Computed values

## Ti2ZnNiO6 (R3), ε_[1-100] = -3%, uniaxial
WC results
largest single-site spin moment (m_max): 1.512 μB

## Co3Ni (P2/m)
WC results
magnetization M: 1.37 μ_B/atom

## Sr2ZrNbO6 (P4/mmm), started as P4/mmm
r²SCAN results
V/N: 13.7 Å³ per atom

## Ga2Cu2S3Se (C2), using the Cu2In2S3Se cell parameters
GGA-PBEsol results
mean nearest-neighbour distance: 2.387 Å
average Ga-site bond length (4 nearest neighbors): 2.424 Å

## CaMg4Sc (P-6m2)
LAK results
remark: doubtful: it includes the strain energy of another functional's geometry
heat of formation: -0.05 eV/atom

## ordered Sn0.75Ge0.25O2 (P2)
HSE06@PBE results
calculated band-gap energy: 3.03 eV

## ordered Mg0.5Cd0.5S (R-3m), ε_[11-20] = -2.4%, uniaxial
SevenNet-l3i5 (machine-learned potential) results
V/N: 19.3 Å³ per atom

## Pb3Zn3STe5 (P3m1)
LDA results
remark: doubtful: it includes the strain energy of another functional's geometry
heat of formation: -0.23 eV/atom

## Nb2Ti3HfN6 (P3m1)
GGA-PBEsol results
crystal density: 8.136 g cm⁻³
mean nearest-neighbour distance: 2.148 Å
unit-cell edge length a: 3.044 Å
unit-cell parameter c: 15.06 Å
average Ti-site bond length (6 nearest neighbors): 2.125 Å

## CoCuAl (F-43m), +1% biaxial strain in the (111) plane
GGA-PBE results
V/N: 14.3 Å³ per atom

## Ga8P3NAs4 (R3m)
GFN1-xTB (tight binding) results
single-crystal elastic constant C44: 30.21 GPa
Poisson's ratio (Voigt–Reuss–Hill average): 0.278
Vickers hardness predicted by an empirical model: 5.034 GPa
longitudinal sound velocity v_l (polycrystalline): 4.877 km s⁻¹
isotropic aggregate V_S: 2.704 km s⁻¹
Debye temperature derived from elastic moduli: 320.3 K

## ordered W0.25Mo0.75S2 (Cm), ε_[010] = +2%, uniaxial
PET-OMAD-S+D3(BJ) (machine-learned potential) results
strain energy E_s: 4.406 meV atom⁻¹
uniaxial tensile stress (negative in compression): 4.353 GPa

## Ag2Na3F5 (R-3m)
revPBE+D3(BJ) results
V/N: 13.7 Å³ per atom

## Al6As5Sb (P3m1), +1% biaxial strain in the (0001) plane, other dimensions held
GGA-PBE results
reciprocal of the direction-averaged inverse hole effective mass: 0.266 m_0
strain energy E_s: 2.303 meV atom⁻¹
avg. in-plane stress (+ = tension): 1.503 GPa

## BiAgCl4, two-dimensional crystal, using the NaBiCl4 cell parameters
r²SCAN results
E_vac − E_VBM: 6.47 eV

## Mg2SSe (P3m1)
PET-MAD-S 1.6 (machine-learned potential) results
remark: without LO-TO splitting
maximum zone-center phonon frequency (no LO-TO splitting): 379 cm^-1

## Zr2HfN3 (I4/mmm), ε_biax = +1% in the (100) plane
GGA-PBEsol results
calculated band-gap energy: 0.00 eV

## Mn2YbSb2 (P-3m1), ε_biax = -3% in the (0001) plane
GGA-PBEsol results
remark: doubtful
electronic DOS in a window of about ±0.2 eV centered on the Fermi energy: 0.418 states/eV per atom

## BiAuSe4 (P2/m)
GGA-PBEsol results
crystal density: 7.928 g cm⁻³
mean nearest-neighbour distance: 2.555 Å
unit-cell edge length a: 5.408 Å
cell length b: 3.923 Å
unit-cell parameter c: 7.129 Å
lattice parameter β (conventional cell): 91.50 deg

## ordered Mg0.375Zn0.625Se (Pm)
r²SCAN results
electron effective mass m*: 0.16 m_0

## BSb, two-dimensional crystal
GGA-PBEsol results
E_vac − E_VBM: 4.57 eV

## orthorhombic SiSe2 (Ibam), biaxially strained by +1.5% in the (001) plane, cell otherwise fixed
CHGNet 0.3.0+D3(BJ) (machine-learned potential) results
lowest zone-centre optic mode frequency (negative when imaginary): 45.47 cm^-1

## cubic CrN
GGA-PBE results
remark: not the ground state; doubtful: the average over energy may be far from the value at the Fermi level itself, and can even change the other way
electronic DOS in a window of about ±0.2 eV centered on the Fermi energy: 1.138 states/eV per atom

## SnTeClI (Cm)
r²SCAN results
remark: doubtful: it includes the strain energy of another functional's geometry
heat of formation: -0.41 eV/atom